Computed values

r2SCAN+SOC predicts that Ni2Pd (space group Pnma) has a MAE per unit volume of 0.77 MJ/m³ and an E_MAE of 0.088 meV per magnetic atom.

r2SCAN+SOC gives Fe3Co2Rh (space group P4/mmm) a MAE per unit volume of 0.089 MJ/m³, an E_MAE of 0.0081 meV per magnetic atom, an anisotropy field of 0.099 T, a κ (magnetic hardness) of 0.15 and a theoretical limit of the magnetic energy product (BH)_max of 170 kJ/m³.